According to r²SCAN, the Sr-Cu-Ga compound Sr2Cu5Ga4 [Fmmm, No. 69] has a ρ × λ (worst axis) of 23.5 ×10⁻¹⁶ Ω m². At the r²SCAN level, the La-Co-Cu compound La2Co15Cu2 [R-3m, No. 166] shows a 5d-projected local density of states at the Fermi level per eV per lanthanum atom of 0.44, a 4f-projected local density of states at the Fermi level per eV per lanthanum atom of 0.081, a 3d-projected local density of states at the Fermi level per eV per cobalt atom of 0.71 and a 3d-projected local density of states at the Fermi level per eV per copper atom of 0.077. According to r²SCAN, the Y-Pd-Ag-Sn compound Y2Pd3AgSn4 [P-4m2, No. 115] has a Bader volume averaged over Y sites of 17.9 Å³, a Bader volume averaged over Pd sites of 23.2 Å³, a Bader volume averaged over Ag sites of 20.7 Å³ and a Bader volume averaged over Sn sites of 23.1 Å³. According to r²SCAN, Bi2Sr2O2Se3 [C2/m, No. 12] has a Bi 6s electron count per atom (filled states) of 1.8, a barycentre of the filled part of the Bi 6s band referenced to the valence band edge Ev of -9.98 eV, a Bi 6p electron count per atom (filled states) of 1.8, a barycentre of the filled part of the Bi 6p band referenced to the valence band edge Ev of -3.71 eV, an O 2p electron count per atom (filled states) of 5.2 and a barycentre of the filled part of the O 2p band referenced to the valence band edge Ev of -3.02 eV. According to r²SCAN, Ba3Ag2PuO9 (barium silver plutonium oxide) [P-3m1, No. 164] has a principal component of the electric field gradient at the silver site of -1.67 ×10²¹ V/m² and a η of the EFG at Ag of 0.14. According to r²SCAN, the Ba-Au compound Ba4Au [Cm, No. 8] has an E_form of -0.3 eV/atom. At the r²SCAN level, Sc5Al2Sb (scandium aluminum antimonide) [I4/mcm, No. 140] shows a Bader volume averaged over Sc sites of 14.5 Å³, a Bader volume averaged over Al sites of 31.5 Å³ and a Bader volume averaged over Sb sites of 39.0 Å³. According to r²SCAN, spinel CuFeRh4S8 [F-43m] has a principal component of the electric field gradient at the rhodium site of -4.50 ×10²¹ V/m² and a η of the EFG at Rh of 0.00. At the r²SCAN level, the Ag-Zn-Al compound AgZn14Al [Amm2, No. 38] (remark: metallic, and in good metals electrons carry most of the heat) shows a B/G of 2.10, a longitudinal sound velocity of 3.95 km/s, a shear-wave speed cs of 2.13 km/s, an average speed of sound of 2.38 km/s, a ΘD of 288 K and a minimum lattice thermal conductivity of 0.76 W/m-K. At the r²SCAN level, the V-W-Mo-Ru compound VWMoRu [F-43m, No. 216] shows a color coordinate L* of 83, an a* value of -1, a colour coordinate b* of -1 and a chroma (C*ab) of 1. At the r²SCAN+U level, Cs2KCeCl6 (cesium potassium cerium chloride) [Fm-3m, No. 225] shows a volume of 37 Å^3/atom. According to HSE06, MnFeSi (manganese iron silicide) [Pnma, No. 62] has a calculated energy gap of 0.0 eV.